First-principles data

Compound  Case  Theory  Remark  Result
AlH3(N(CH3)3) adsorbed on Al/Ni-terminated NiAl(110) precovered with 1.2 iPr-amd per nm²  1.64 nm² cell, iPr-amd: N,N'-diisopropylacetamidinate  rev-vdW-DF2  -  net Bader charge on the adsorbate 0.34 e; work function change on adsorption -0.48 eV; highest harmonic wavenumber of the adsorbate 3057 cm-1
TiCl4 adsorbed on Ru(0001), with a quarter layer of O in hcp hollows (2×2)  coverage 0.99 per nm², intact  r²SCAN+rVV10  partly dissociated, with a bond stretched by over 18%; at best metastable, as a reacted form is lower in r2SCAN+rVV10; a bond of the surface opens  net Bader charge on the adsorbate -0.19 e; work function change on adsorption 0.53 eV
Cl adatom on the Ir(111) surface with an initial I areal density of 5.8 nm⁻²  lateral cell area: 1.03 nm²  rev-vdW-DF2  -  net Bader charge on the adsorbate -0.47 e; work function change on adsorption 0.17 eV; highest harmonic wavenumber of the adsorbate 258 cm-1
cyclo[CH(SiI)CHCHCHCH]* on Si-terminated TaSi₂(101̄2)  -  rev-vdW-DF2  -  net Bader charge on the adsorbate -1.58 e; work function change on adsorption (one adsorbate per 1.53 nm²) -0.26 eV; highest harmonic wavenumber of the adsorbate 3120 cm-1
AlCl3 adsorbed on AlN(0001), with three F for every four top Al atoms  coverage 1.00 per nm², intact  r²SCAN+rVV10  partly dissociated, with a bond stretched by over 18%; the slab has an unscreened polarization field; at best metastable, as a reacted form is lower in r2SCAN+rVV10; a bond of the surface opens  net Bader charge on the adsorbate 0.14 e; vacuum level shift on adsorption 0.86 eV
COOH adsorbed on Si-terminated CoSi2(111)  -  rev-vdW-DF2  -  net Bader charge on the adsorbate -0.69 e; work function change on adsorption (one adsorbate per 1.12 nm²) -0.05 eV; highest harmonic wavenumber of the adsorbate 3562 cm-1
BF₃ adsorbed on the clean α-Al₂O₃(0001) surface  0.73 intact molecules per nm²  r²SCAN+rVV10  partly dissociated, with a bond stretched by over 18%  net Bader charge on the adsorbate -0.09 e; vacuum level shift on adsorption 0.47 eV
cyclo-BBB_ads at the Rh(211) surface  -  rev-vdW-DF2  -  net Bader charge on the adsorbate 0.32 e; work function change on adsorption (one adsorbate per 1.07 nm²) 0.07 eV; highest harmonic wavenumber of the adsorbate 708 cm-1
SiF surface species on NiSi(010) with Ni and Si in the outermost layer (axis lengths b < a < c)  -  rev-vdW-DF2  -  net Bader charge on the adsorbate 0.15 e; work function change on adsorption (one adsorbate per 1.16 nm²) 0.20 eV; highest harmonic wavenumber of the adsorbate 824 cm-1
PhSH adsorbed on bare RuO2(110)  coverage 0.85 per nm², intact  r²SCAN+rVV10  the slab's magnetism is unchecked; the slab's magnetism is probably much exaggerated; at best metastable, as a reacted form is lower in r2SCAN+rVV10  net Bader charge on the adsorbate 0.31 e; work function change on adsorption -0.87 eV; magnitude of the adsorbate's Hirshfeld spin moment 0.03 μB
Ti(CH3CH(CH2)O) adsorbed on Si/Ti-terminated C54-TiSi2(131) (axes a < b < c)  -  rev-vdW-DF2  -  net Bader charge on the adsorbate 0.32 e; work function change on adsorption (one adsorbate per 1.11 nm²) -0.35 eV; highest harmonic wavenumber of the adsorbate 3030 cm-1
Cl₂ on α-cristobalite SiO₂(101) with 2.4 trimethylsiloxy and 2.4 OH groups per nm²  0.61 intact molecules per nm²  r²SCAN+rVV10  distant slab atoms move, so it may depend on the cell's size; one of several forms of this termination; at best metastable, as a reacted form is lower in r2SCAN+rVV10  net Bader charge on the adsorbate -0.02 e; vacuum level shift on adsorption 0.08 eV